Simulation summary

formula, symmetry, case, theory, maximum host-atom displacement Δr_max [Å]
monoclinic ordered MgAl0.5In0.5, "P2/m, No. 10", "neutral interstitial aluminum (Al_i), 32-atom cell", PBEsol, 0.827
Si4CGe3, Amm2, "neutral F interstitial, 32-atom cell", PBEsol, 0.965